Simulation summary

| crystal | space group | theory | remark | net magnetic moment [μB/atom] |
|---|---|---|---|---|
| La3Co2Ga3 | C2/m | PBEsol | - | 0.00 |
| Zr$_{2}$Ru$_{5}$Si$_{3}$ | Cmc2$_{1}$, No. 36 | r²SCAN | - | 0.00 |
| LiCaH$_{3}$ | R$\bar{3}$c, No. 167 | r²SCAN | - | 0.00 |
| β-MgMoO$_{4}$ | C2/m, No. 12 | r²SCAN | - | 0.00 |
| Rb$_{12}$Au$_{5}$Bi | Immm, No. 71 | r²SCAN | the magnetic order is undecided | 0.06 |
| orthorhombic Ga$_{2}$Se$_{3}$ | - | r2SCAN+rVV10 | - | 0.00 |
| Sr$_{3}$Ni$_{2}$O$_{6}$ | I4/mmm, No. 139 | r²SCAN | - | 0.00 |
| monoclinic GeAs | - | rev-vdW-DF2 | - | 0.00 |
| Ti$_{6}$In$_{2}$O | C2/m, No. 12 | r²SCAN | - | 0.00 |
| Rb$_{2}$Mn$_{3}$O$_{4}$ | C2/c, No. 15 | r2SCAN+U | - | 0.00 |
| CsLiBr2 | P4/nmm | r2SCAN+rVV10 | - | 0.00 |
| Ti$_{3}$AlB$_{4}$ | Pmmm, No. 47 | r²SCAN | - | 0.00 |
| Mg$_{3}$HfNi$_{8}$ | R3m, No. 160 | r²SCAN | - | 0.00 |
| Pt5Ga2Al | Pbam | r²SCAN | - | 0.00 |
| Li6ZnO4 | P42/nmc | r²SCAN | - | 0.00 |
| NaPtPb$_{2}$ | Cmcm, No. 63 | revTPSS | - | 0.00 |
| Ti$_{4}$AlC$_{3}$ | P6$_{3}$/mmc, No. 194 | r²SCAN | - | 0.00 |
| Co$_{2}$Ge | P$\bar{3}$m1, No. 164 | r²SCAN | - | 0.79 |
| scheelite-type BaWO$_{4}$ | - | r²SCAN | - | 0.00 |
| MgIn2O4 | Imma | r²SCAN | - | 0.00 |
| CaGe$_{2}$ | P$\bar{3}$m1, No. 164 | r²SCAN | - | 0.00 |
| TiFePd$_{6}$ | P4/mmm, No. 123 | r²SCAN | - | 0.58 |
| FeGa$_{2}$Se$_{4}$ | P$\bar{4}$2m, No. 111 | r²SCAN | - | 0.00 |
| Hf$_{6}$NiAl$_{2}$ | Ama2, No. 40 | r²SCAN | - | 0.00 |
| LiAgGa$_{2}$Se$_{4}$ | I$\bar{4}$, No. 82 | r2SCAN+rVV10 | - | 0.00 |
| tetragonal Ba3SnRuO7 | I4mm | r²SCAN | the magnetic order is undecided | 0.17 |
| Sr$_{2}$Al$_{2}$O$_{5}$ | Ima2, No. 46 | r²SCAN | - | 0.00 |
| CuV2O6 | P-1 | HSE06 | the magnetic order is undecided | 0.11 |
| TiV3 | Fm-3m | r²SCAN | - | 0.22 |
| V$_{6}$O$_{5}$F$_{19}$ | Cm, No. 8 | r2SCAN+U+rVV10 | - | 0.00 |
| Sc$_{4}$MgNi | F$\bar{4}$3m, No. 216 | r²SCAN | the magnetic order is undecided | 0.24 |
| ordered Ga$_{0.125}$Al$_{0.875}$N | Cm, No. 8 | r²SCAN | - | 0.00 |